First-principles data

At the r²SCAN level, orthorhombic Sc₄ZrAl [Cmmm] shows a states at the Fermi level of 1.06 per eV per atom.
According to r²SCAN, orthorhombic AuP₂ [Cmmm] has an elastic constant (C44) of 9.7 GPa, an elastic constant (C55) of 10.8 GPa and an elastic constant (C66) of 5.7 GPa.
At the r2SCAN + spin-orbit coupling level, tetragonal Lu₂PoO₂ [I4/mmm] shows a valence spin splitting of 0.00 meV, a valence spin splitting coefficient α of 0.00 eV Å, a conduction spin splitting of 0.00 meV and a conduction spin splitting coefficient α of 0.00 eV Å.
At the r2SCAN+rVV10 level, 121Sb Mössbauer spectroscopy of orthorhombic Ba₂CuSb₃ [Fmmm] shows a mean isomer shift against InSb of -0.35 mm/s.
At the HSE level, hexagonal Sr₂CuAuAs₂ [P6̄m2] shows a theoretical band gap of 0.0 eV.
According to r²SCAN, cubic Ti₃TaN₄ [Pm3̄m] has a mean Bader charge (Ti) of 1.78 e, a mean Bader charge (Ta) of 2.17 e and a mean Bader charge (N) of -1.88 e.
At the r²SCAN level, trigonal SrYAgF₆ [P3̄1c] shows an elastic constant (C11) of 77.7 GPa, an elastic constant (C12) of 56.1 GPa, an elastic constant (C13) of 47.5 GPa, an elastic constant (C33) of 48.9 GPa, an elastic constant (C44) of 27.9 GPa and an elastic constant (C15) of 2.6 GPa.
At the r²SCAN level, orthorhombic Lu₃Cu₄Si₄ [Immm] shows a nearest neighbours (Cu–Si) of 2.41 Å, a nearest neighbours (Si–Si) of 2.41 Å, a nearest neighbours (Lu–Si) of 2.86 Å and a nearest neighbours (Lu–Cu) of 2.89 Å.
According to r²SCAN, monoclinic PdAu₂F₈ [P2₁/c] has a theoretical least direct gap slope with log volume of 0.81 eV, a log moment slope with log volume of -0.04 and a hydrostatic bulk modulus of 23.6 GPa.
At the r²SCAN level, trigonal Ti₂N [P3̄m1] shows a plasma frequency of 3.65 eV, a rms Fermi velocity of 2.91 ×10⁵ m/s, a resistivity times mean free path of 11.7 ×10⁻¹⁶ Ω m², a lowest plasma frequency of 3.65 eV, a highest plasma frequency of 3.66 eV and a resistivity times mean free path along best axis of 11.6 ×10⁻¹⁶ Ω m².
According to HSE, monoclinic PdTeO₃ [C2/m] has a theoretical band gap of 2.5 eV.
At the r²SCAN level, Y2Cr2Ni15 [R-3m] shows a mean Bader basin volume (Y) of 14.0 Å³, a mean Bader basin volume (Cr) of 10.8 Å³ and a mean Bader basin volume (Ni) of 12.5 Å³.
At the r²SCAN level, Ca3In2P4 [Pnnm] shows an elastic constant (C11) of 71.1 GPa, an elastic constant (C12) of 28.2 GPa, an elastic constant (C13) of 36.2 GPa, an elastic constant (C22) of 113 GPa, an elastic constant (C23) of 37.9 GPa and an elastic constant (C33) of 126 GPa.
At the r²SCAN level, tetragonal Sc₅CoCu₄ [P4/mmm] shows a states at the Fermi level of 0.62 per eV per atom.
At the r²SCAN level, cubic Ca₃SnN [Pm3̄m] shows a site moments (Sn) of 0.20 μB.
At the r²SCAN level, orthorhombic In₃Ga₉Al₂ [Immm] shows a colour CIELAB (L*) of 95, a colour CIELAB (a*) of 0.00, a colour CIELAB (b*) of 0.00 and a colour CIELAB (C*) of 0.00.
At the r2SCAN+rVV10 level, orthorhombic AuSn₂Sb₂ [Pbam] shows an electrons per atom (filled shells, Sb 5s) of 1.8, a band centre from the Fermi level (filled shells, Sb 5s) of -9.11 eV, an electrons per atom (filled shells, Sb 5p) of 3.3 and a band centre from the Fermi level (filled shells, Sb 5p) of -3.15 eV.
According to r²SCAN, CmWN3 [Ama2] has a net moment of 0.00 μB per formula unit.
According to r²SCAN, Eu2H3I [P-3m1] has an electrons per atom (filled shells, I 5p) of 5.2 and a band centre from the valence band top (filled shells, I 5p) of -5.43 eV.
At the r²SCAN level, Fe5RuIr6 [Immm] shows a magnetic moment of 0.1 μB/atom.
According to r²SCAN, cubic LiPtAl₂ [Fm3̄m] has a states at the Fermi level of 0.23 per eV per atom.
At the r2SCAN+rVV10 level, monoclinic KPrGeS₄ [P2₁] shows an electron density of states mass of 2.2 m_e, an effective density of conduction states at 300 K of 8.4e+19 per cm³, a distance to the next conduction band of 0.38 eV, a hole mass of 0.87 m_e, a hole density of states mass of 2.2 m_e and an effective density of valence states at 300 K of 8.3e+19 per cm³.
According to r2SCAN+rVV10, orthorhombic Sr₃NiP₂ [Pnma] has a formation energy of -1.0 eV/atom.
According to r2SCAN+rVV10, hexagonal (H₃O)In(HPO₃)₂ [P6₃mc] has a mean Bader basin volume (In) of 10.9 Å³, a mean Bader basin volume (H) of 4.5 Å³, a mean Bader basin volume (P) of 3.7 Å³ and a mean Bader basin volume (O) of 16.6 Å³.